Computed values

AlB2-type magnesium diboride | HSE06 hybrid DFT (remark: doubtful: it includes the strain energy of another functional's geometry) | ΔE_f -0.13 eV/atom; vs measured: formation enthalpy -13.3 kcal/mol (298 K)